Simulation summary

Task: estimate the r2SCAN+rVV10 result for amorphous Zn₀.₅₄Sn₀.₄₆O₁.₄₆ (remark: a learned potential made the glass).
Answer: average Z*(O) -2.07 e, average Z*(Sn) 4.01 e and average Z*(Zn) 2.20 e

Q: What does r2SCAN+rVV10 give for amorphous Si88Ti7Al5 oxide (remark: a learned potential made the glass)?
A: The average Z*(Al) is 2.49 e, the average Z*(O) is -1.66 e, the average Z*(Si) is 3.28 e and the average Z*(Ti) is 3.70 e.

Task: estimate the r2SCAN+rVV10 result for amorphous S₅₈Si₄₂ (remark: a learned potential made the glass).
Answer: average Z*(S) -1.28 e and average Z*(Si) 1.77 e

Q: What does r2SCAN+rVV10 give for amorphous Nb₂O₅-doped Al₂O₃ (16 mol% Nb₂O₅) (remark: a learned potential made the glass)?
A: The average Z*(Al) is 2.93 e, the average Z*(Nb) is 5.08 e and the average Z*(O) is -1.98 e.

Q: What does r2SCAN+rVV10 give for amorphous Al₂O₃-SiO₂ (molar ratio 40.8:59.2) (remark: a learned potential made the glass)?
A: The average Z*(Al) is 2.76 e, the average Z*(O) is -1.71 e and the average Z*(Si) is 3.17 e.

Q: What does r2SCAN+rVV10 give for amorphous Se₆₅Ge₃₀As₅ (remark: a learned potential made the glass)?
A: The average Z*(As) is 1.37 e, the average Z*(Ge) is 2.35 e and the average Z*(Se) is -1.20 e.

Q: What does r2SCAN+rVV10 give for amorphous Si₀.₆₂B₀.₃₈O₁.₁N₀.₄₇ (remark: a learned potential made the glass; the cells have voids)?
A: The average Z*(B) is 2.14 e, the average Z*(N) is -1.99 e, the average Z*(O) is -1.70 e and the average Z*(Si) is 3.24 e.

Task: estimate the r2SCAN+rVV10 result for amorphous Ti91Ta9 oxide (remark: a learned potential made the glass).
Answer: average Z*(O) -2.68 e, average Z*(Ta) 6.68 e and average Z*(Ti) 5.39 e

Q: What does r2SCAN+rVV10 give for amorphous Hf₀.₈₄Mg₀.₁₆O₀.₇₅N₀.₇₂ (remark: a learned potential made the glass)?
A: The average Z*(Hf) is 4.79 e, the average Z*(Mg) is 2.16 e, the average Z*(N) is -3.27 e and the average Z*(O) is -2.66 e.

Task: estimate the r2SCAN+rVV10 result for amorphous In₂O₃-GeO₂-ZnO (molar ratio 48.1:32.6:19.3) (remark: a learned potential made the glass).
Answer: average Z*(Ge) 3.46 e, average Z*(In) 3.27 e, average Z*(O) -2.05 e and average Z*(Zn) 2.17 e

Task: estimate the r2SCAN+rVV10 result for amorphous Ta₂O₅-Nb₂O₅-La₂O₃ (molar ratio 50:35:15) (remark: a learned potential made the glass).
Answer: average Z*(La) 4.66 e, average Z*(Nb) 5.86 e, average Z*(O) -2.44 e and average Z*(Ta) 5.99 e

Task: estimate the r2SCAN+rVV10 result for amorphous La₂O₃-Ga₂O₃ (40 mol% Ga₂O₃, balance La₂O₃) (remark: a learned potential made the glass).
Answer: average Z*(Ga) 2.76 e, average Z*(La) 4.06 e and average Z*(O) -2.36 e

Task: estimate the r2SCAN+rVV10 result for amorphous Si₀.₈₅Y₀.₀₉Al₀.₀₆O₁.₀₂N₀.₆ (remark: a learned potential made the glass).
Answer: average Z*(Al) 2.69 e, average Z*(N) -2.21 e, average Z*(O) -1.88 e, average Z*(Si) 3.24 e and average Z*(Y) 3.54 e

Task: estimate the r2SCAN+rVV10 result for amorphous Nb₂O₅-TiO₂-Ta₂O₅-TeO₂ (molar ratio 10.9:13.7:3.4:72) (remark: a learned potential made the glass).
Answer: average Z*(Nb) 6.85 e, average Z*(O) -2.41 e, average Z*(Ta) 6.51 e, average Z*(Te) 4.52 e and average Z*(Ti) 5.37 e

Q: What does r2SCAN+rVV10 give for amorphous ZnO/GeO₂-doped TeO₂ (18 mol% ZnO and 5 mol% GeO₂) (remark: a learned potential made the glass)?
A: The average Z*(Ge) is 3.99 e, the average Z*(O) is -2.12 e, the average Z*(Te) is 4.20 e and the average Z*(Zn) is 2.35 e.

Task: estimate the r2SCAN+rVV10 result for amorphous HfO₂-La₂O₃-ZrO₂ (molar ratio 57.1:24.2:18.6) (remark: a learned potential made the glass).
Answer: average Z*(Hf) 4.85 e, average Z*(La) 4.24 e, average Z*(O) -2.56 e and average Z*(Zr) 4.92 e

Q: What does r2SCAN+rVV10 give for amorphous Hf₀.₅₇La₀.₄₃O₁.₁₃N₀.₄₄ (remark: a learned potential made the glass)?
A: The average Z*(Hf) is 4.60 e, the average Z*(La) is 4.22 e, the average Z*(N) is -3.19 e and the average Z*(O) is -2.70 e.

Task: estimate the r2SCAN+rVV10 result for amorphous La₂O₃-HfO₂-ZrO₂ (molar ratio 24.2:41:34.8) (remark: a learned potential made the glass).
Answer: average Z*(Hf) 4.86 e, average Z*(La) 4.23 e, average Z*(O) -2.58 e and average Z*(Zr) 5.01 e

Task: estimate the r2SCAN+rVV10 result for amorphous Al₂O₃-TiO₂-HfO₂ (molar ratio 27.4:45.9:26.8) (remark: a learned potential made the glass).
Answer: average Z*(Al) 3.10 e, average Z*(Hf) 5.03 e, average Z*(O) -2.27 e and average Z*(Ti) 4.70 e

Q: What does r2SCAN+rVV10 give for amorphous Si₀.₉₁B₀.₀₉O₀.₁₃N₁.₂₁ (remark: a learned potential made the glass)?
A: The average Z*(B) is 2.07 e, the average Z*(N) is -2.40 e, the average Z*(O) is -2.06 e and the average Z*(Si) is 3.31 e.

Task: estimate the r2SCAN+rVV10 result for amorphous Si₀.₉₅B₀.₀₅O₁.₄₄N₀.₃₆ (remark: a learned potential made the glass; the cells have voids).
Answer: average Z*(B) 2.02 e, average Z*(N) -1.93 e, average Z*(O) -1.67 e and average Z*(Si) 3.14 e

Task: estimate the r2SCAN+rVV10 result for amorphous Al64P25B11 oxide (remark: a learned potential made the glass).
Answer: average Z*(Al) 2.79 e, average Z*(B) 2.24 e, average Z*(O) -1.67 e and average Z*(P) 3.53 e

Q: What does r2SCAN+rVV10 give for amorphous La56Al33Zr11 oxide (remark: a learned potential made the glass)?
A: The average Z*(Al) is 2.66 e, the average Z*(La) is 4.03 e, the average Z*(O) is -2.35 e and the average Z*(Zr) is 4.73 e.

Q: What does r2SCAN+rVV10 give for amorphous Ta₂O₅-TiO₂ (molar ratio 34.2:65.8) (remark: a learned potential made the glass)?
A: The average Z*(O) is -2.57 e, the average Z*(Ta) is 6.43 e and the average Z*(Ti) is 5.26 e.